DFT results

crystal	symmetry	case	theory	remark	result
Mg<sub>3</sub>MnO<sub>2</sub>(BO<sub>3</sub>)<sub>2</sub> (111) surface	C2/m	O termination above a half layer of Mg<sub>2</sub>B<sub>2</sub>, O, O, O and MgMn	r2SCAN+U	-	outward displacement of the outermost O atoms relative to the slab centre -0.13 Å
monoclinic ZrO2	P21/c	C on O's site next to interstitial F	DFT-r2SCAN	C_O–F_i can rearrange into a lower defect; F_i can rearrange into a lower defect	pairing energy for C<sub>O</sub><sup>2-</sup> + F<sub>i</sub><sup>-</sup> → (C<sub>O</sub>-F<sub>i</sub>)<sup>3-</sup> (energy released on pairing) -0.15 eV
Ti<sub>5</sub>CuSb<sub>3</sub> (0001) surface	P6<sub>3</sub>/mcm	a half layer of Ti<sub>2</sub>Cu termination above Ti<sub>3</sub>Sb<sub>3</sub>	DFT-r2SCAN	-	outward displacement of the outermost Ti atoms relative to the slab centre -0.27 Å; outward displacement of the outermost Cu atoms relative to the slab centre -0.27 Å
matlockite-type strontium chlorofluoride	P4/nmm	fluorine antisite on the chlorine site	r2SCAN with HSE06 band edges	-	charge-state transition level (0/−) referenced to the VBM 7.22 eV; charge-state transition level (0/−) under the CBM 0.15 eV